DFT results

| crystal | symmetry | functional | remark | ΔE_f [eV atom⁻¹] |
|---|---|---|---|---|
| Hg4Zn4SeSTe6 | Cm | GGA-PBEsol | - | -0.28 |
| AuLaSi | P63/mmc | GGA-PBEsol | - | -0.88 |
| MgIrGe | P4/nmm | HSE | doubtful: it includes the strain energy of another functional's geometry | -0.54 |
| Rb2Hg2SnI4 | I4/mmm | rMS-RPBEl | doubtful: it includes the strain energy of another functional's geometry | -0.83 |
| Au3PdV4Ti8 | Cm | PET-OMAD-S (machine-learned potential) | - | -0.30 |
| Al2GaInP2Sb2 | Cm | PET-OMAD-S (machine-learned potential) | - | -0.19 |
| Pb2Cd2RbCs3 | Pm | PET-OMat-S (machine-learned potential) | - | -0.18 |
| CdLi2SiSe4 | I-42m | PET-OMAD-S (machine-learned potential) | - | -0.80 |
| TaMo6 | R-3 | PET-OMat-S (machine-learned potential) | - | -0.06 |
| Bi2NiO6 | P42/mnm | r²SCAN | doubtful | -0.97 |
| ZnAgAu2 | R-3m | HSE | doubtful: it includes the strain energy of another functional's geometry | -0.10 |
| LaYAuZn | P4mm | HSE | doubtful: it includes the strain energy of another functional's geometry | -0.60 |
| Hf4SeS3Te4 | Cm | rev-vdW-DF2 | - | -1.21 |
| BaMgO2 | P3121 | mBEEF | - | -2.87 |
| AlSc2B3N6 | P31m | GGA-PBEsol | - | -0.89 |
| Zn3MgSe2Te2 | Cm | WC | doubtful: it includes the strain energy of another functional's geometry | -0.60 |